First-principles data

When a loss peak (mostly the C-H stretch of CH bonded to two C and Ru) in the infrared difference spectrum (after less before, reacting groups only, field normal to the surface, 20 cm-1 line width) of the step O-H* + O-Ru(C5H5)* → (O)2Ru* + CpH (earlier: RuCp2 binds at O-H and loses Cp as CpH) on amorphous SiO$_{2}$ surface with 4.1 OH groups per nm² (slab model with a cell area of 1.5 nm²) is calculated with r2SCAN+rVV10 (remark: not checked against measurements; one small patch, and a learned potential made the glass; the product may have lower forms), the per-cell reduction in infrared intensity I$_{IR}$, from peak height as a single-line equivalent is 1.0 km/mol.
We ran rev-vdW-DF2 on the reaction AlCl3* → AlCl2* + Cl* on Al-terminated γ-TiAl(110) precovered with 6.6 I per nm² (periodic surface cell of 1.37 square nanometres) (remark: this method missed its lab check on clean surfaces' barriers; the barrier may be far too high, as the path may not begin at the reactant's lowest pose; the surface itself rearranges; may include a further rebuilding of the surface; any barrier to entering the layer is left out) and found that its transition-state energy relative to the gas-phase reactant is 0.07 eV.
When N on O's site next to Ta on Zr's site in monoclinic ZrO2 (P21/c) (charge -1, at a 4-fold site of O, C1 symmetry) is calculated with r2SCAN, the N–Ta bond length at the defect is 2.083 Å and the total spin magnetic moment is 1 μ_B.
We ran rev-vdW-DF2 on an ordered monolayer of the phosphonic acid C10H6F17O3P (R-PO(OH)2 → RPO3H* + ½ H2, R = 1H,1H,2H,2H-perfluorodecyl) on bare Rh(111) (2.68 molecules per nm², 1 per cell) (remark: this kind of calculation missed its lab check; such tilts were far too large) and found that its θ$_{tilt}$ of the chains (vs surface normal) is 49 deg.
When Na on Ta's site in Ta3N5 (Cmcm) (on the 4c site with 6 N neighbours at a mean 2.08 Å) is calculated with r2SCAN with HSE06 band edges (remark: a charge may not be stable; such peaks were too low in GaN), the emission peak energy for radiative hole capture in charge state -1 is 0.72 eV.
We ran r2SCAN on a Ga atom (bonded to 5 O; to 4 O without the defect; 1.83 Å from the defect) at an O vacancy with one H 3.9 Å away (charge +1; as H on metal; the missing O was bonded to 3 Ga; the metals nearest to the vacant site are Ga at 1.8 Å, Ga at 2.1 Å, Ga at 2.4 Å, Ga at 2.9 Å and Ga at 3.2 Å) in amorphous Ga-Zn-O with Ga:Zn = 5:1 (remark: not checked against measurements; a learned potential made the glass; without the cell's charged background, about 0.2 eV higher per unit of positive charge; with the core hole its sign may differ) and found that its initial-state Ga 1s binding energy relative to the average for gallium in the defect-free film is 0.27 eV and its initial-state ΔBE(Ga 1s) vs. the same atom without the defect is 0.23 eV.
When the bond-breaking step that turns adsorbed CHNH$_{2}$ into adsorbed CHNH plus hydrogen adatom on Al/Ru-terminated RuAl(110) is calculated with optB88-vdW//rev-vdW-DF2 (remark: the same calculation in rev-vdW-DF2 missed its lab check), the E$_{TS}$ − E$_{IS}$, with the adsorbed reactant as initial state is 1.01 eV.
We ran r2SCAN on an O atom (bonded to 2 In and 2 Zn; to 3 In and 1 Zn without the defect; 3.51 Å from the defect) at interstitial H (charge -1; as a hydroxyl; nearest metals Zn at 2.5 Å, Zn at 2.6 Å, In at 2.8 Å, Ga at 3.0 Å and In at 3.2 Å) in amorphous phase of In-Ga-Zn-O with 2:1:3 cation stoichiometry (remark: such values missed their lab check; a learned potential made the glass; it may ionize in a larger cell; metals trap two of the electrons, and in HSE06 such forms are almost never as stable as charge +1; includes a lasting rearrangement of the glass) and found that its NQCC C_Q for ¹⁷O is -2.34 MHz and its η (EFG) is 0.72.
When gaseous In(O2CH)3 (name: tris(formato)indium) is calculated with G0W0@ωB97X-D3(BJ)//ωB97X-D3(BJ) (remark: not checked against measurements), the electron binding energy of occupied level 8, numbered downward from the highest with degenerate levels taken together is 17.5 eV, the electron binding energy of occupied level 9, numbered downward from the highest with degenerate levels taken together is 20.7 eV, the electron binding energy of occupied level 10, numbered downward from the highest with degenerate levels taken together is 21.2 eV, the electron binding energy of occupied level 11, numbered downward from the highest with degenerate levels taken together is 25.5 eV, the electron binding energy of occupied level 12, numbered downward from the highest with degenerate levels taken together is 31.1 eV and the electron binding energy of occupied level 13, numbered downward from the highest with degenerate levels taken together is 34.1 eV.
When the etch step Cl2(g) → Cl (held as an anion, near the surface but with no covalent bond to it) + Cl (on the site's neighbour Si and the site's own Si), with the surface's Si-Si (the named bond) parted (the first reaction of Cl2 near the Si-Si back bond of (*Ge)(*Si)SiCl2; once the site has reacted with 1 Cl2; Ge in place of one of the site's Si neighbours) on Si(100)-(2×1), with one Cl on each dimer atom (1.18 nm² cell) is calculated with r2SCAN+rVV10 (remark: includes the strain of a crowded layer), the transition-state shift in the cell's outward dipole moment, referenced to the surface before the step is 0.01 e Å, the Hirshfeld charge at the saddle point on the Si atom taking part in the reaction is 0.19 e and the change in the slab's outward dipole per simulation cell from the unreacted surface to the products before desorption is -0.59 e Å.
We ran r2SCAN+rVV10 on r2SCAN geometries on interstitial Rh in amorphous Ga$_{2}$O$_{3}$ (q = +2, E$_{F}$ = E$_{g}$/2 above the VBM, average of the lowest-energy sites of all cells) (remark: not checked against measurements; a learned potential made the glass) and found that its dissolution energy relative to bulk Rh is 0.30 eV and its solution energy referenced to the isolated Rh atom is -5.49 eV.
We ran r2SCAN on HSE06 geometries on S on O's site in MgO (Fm-3m) (charge +3, spin 1/2, about C1 symmetry, nucleus: S with 1 O at 1.69 Å and 6 Mg at 2.20 to 2.74 Å, part of the defect and with the most spin) (remark: this charge is never the stable one; the isotropic part lacks core polarization) and found that its ³³S hfcc a$_{iso}$ is 41.7 MHz and its uniaxial hyperfine constant (A∥ − a)/2 of sulfur-33 is 42.4 MHz.
When $\mathrm{Co_{i}}$ in rutile GeO$_{2}$ is calculated with DD-RSH-CAM (remark: a lower state may be missing; this method missed its lab check on levels), the emission FWHM at 300 K for hole capture in charge state +1 is 0.91 eV.
We ran r2SCAN on an O atom (neighbours Zn at 1.99 Å (which has 4 O), Zn at 2.09 Å (4 O), In at 2.10 Å (5 O), In at 2.25 Å (6 O); 1.68 Å from the defect) at an O vacancy (charge +2; the missing O was bonded to 2 In and 2 Zn; nearest metals Zn at 1.9 Å, In at 1.9 Å, Zn at 2.0 Å, In at 2.5 Å and Zn at 3.0 Å) in amorphous In-Zn-O with In:Zn = 1:2 (remark: such values missed their lab check; a learned potential made the glass) and found that its NQCC C_Q for ¹⁷O is -2.82 MHz and its η (EFG) is 0.17.
We ran r2SCAN with HSE06 band edges on $\mathrm{Ta_{i}}$ in zinc-blende BN (growth conditions chosen to minimise the dopant's formation energy, Ta chemical potential -0.92 eV referenced to the element) (remark: a lower state may be missing; an unsure finite-size correction; not checked against measurements) and found that its defect formation energy ΔH$_{D}$,q (q = +4, E$_{F}$ = E$_{V}$) is 12.55 eV.
When HCOO adsorbed on Mo(321) with a precoverage of 3.0 (CH$_{3}$)$_{3}$CN nm⁻² (periodic surface cell of 1.67 square nanometres) is calculated with optB88-vdW//rev-vdW-DF2 (remark: the same calculation in rev-vdW-DF2 missed its lab check on clean surfaces; the layer rearranges into a higher form than its reference, and a lower one may exist; the layer has a lower arrangement that the search missed; the search may have missed a lower arrangement of the layer), the formation energy referenced to gas-phase H$_{2}$O, CH$_{4}$ and H$_{2}$ is -0.52 eV.
When O2 adsorbed on zinc-blende ZnS(110), with one H2S for each top Zn, a third of them split into SH and H (coverage 0.82 per nm², intact) is calculated with r2SCAN+rVV10 (remark: at best metastable, as a reacted form is lower in r2SCAN+rVV10), the shortest nonbonded O···S distance between adsorbate O and surface S is 3.27 Å and the maximum adsorption-induced O–O bond length change is 0.002 Å.
We ran RPBE//rev-vdW-DF2 on the SiHCl$_{3}$* → SiCl$_{3}$* + H* step on a CoSi(100) slab with Co/Si termination and 2.6 acac per nm² already adsorbed (1.56 nm² cell, acac: acetylacetonate) (remark: a lower path may have been missed; DFT didn't follow the whole path) and found that its transition-state energy relative to the gas-phase reactant is 1.60 eV.
When a Ti atom (bonded to 6 N at 1.72 to 2.54 Å; bonded to the added N; 0.4 Å outside the electrode's outer plane against the amorphous SiO2) at N on O's site (2.1 Å into the amorphous SiO2 from the electrode's outer plane) in a stack of amorphous HfO2 and amorphous SiO2 between TiN(001) electrodes with 1.7 more O per nm² is calculated with r2SCAN ΔSCF (remark: atoms' shifts narrowly missed their lab check; one small model of the interface; the stack has a lower, rebuilt form), the Ti 2p3/2 XPS peak position in binding energy (E$_{F}$ = 0, calibrated to one measured peak) is 455.38 eV and the Ti 2p binding energy shift with respect to the average peak position within the electrode without the defect is 0.25 eV.
When a Ga atom (bonded to 5 O at 1.85 to 2.13 Å; 2.7 Å from the defect's centre; 4.3 Å into the amorphous InGaZnO4 from the interface) at an O vacancy with added F (charge +1; 1.9 Å into the amorphous InGaZnO4 from the interface) in a stack of amorphous InGaZnO$_{4}$ with an amorphous SiO$_{2}$ overlayer (model #2) is calculated with r2SCAN ΔSCF on HSE06 geometries (remark: atoms' shifts narrowly missed their lab check; one small model of the interface), the Ga 2p core-level shift relative to the same atom in the defect-free structure is 0.41 eV.
We ran r2SCAN on interstitial O near the interface of ZrO$_{2}$/SiO$_{2}$ on Si(001) (SiO$_{2}$ on the top face of Si(001), in the amorphous SiO$_{2}$ 0.9 Å from interface 1, 2-fold Si-coordinated at charge +1, 2-fold at charge -2) (remark: one site in one model; one charge is only metastable; its rebonding leaves an atom further out short of a bond; the defect moves or rebonds away from this site; not converged with the cell's size; its depth differs with its charge; the same calculation in HSE06 missed its lab check) and found that its Fermi energy relative to the Si VBM at which charge states -1 and -2 are equally stable is -1.46 eV.
We ran HSE06-D3(BJ)//r2SCAN+rVV10 on the reaction Ca* + 2 F* + pyridine(g) → Ca vacancy + CaF2(py)(g) (py = pyridine) at a top Ca atom (originally bonded to 7 F) on CaF$_{2}$(111) facet (in-plane supercell area: 1.52 nm2) (remark: not checked against measurements) and found that its overall reaction energy, normalised to the number of atoms removed is 5.34 eV.
We ran optB88-vdW//rev-vdW-DF2 on the surface reaction CH$_{2}$CHC* → CHCHC* + H* over η2-CuAl(001) (Al/Cu termination, b < c < a setting) (remark: the same calculation in rev-vdW-DF2 missed its lab check) and found that its E$_{TS}$ − E$_{IS}$, with the adsorbed reactant as initial state is 1.51 eV.
We ran HISS on Si on C's site near the interface of SiO2 on the polar faces of 4H-SiC (model 3) (0.7 Å into the 4H-SiC from interface 1, the Si face, (0001), of 4H-SiC against SiO2, at a site bonded to 4 Si, Fermi level at the VBM of 4H-SiC, against Si and graphite) (remark: one site in one model; not checked against measurements) and found that its formation energy (q = +2) is 2.06 eV, its formation energy (q = +1) is 2.55 eV and its formation energy (q = 0) is 2.66 eV.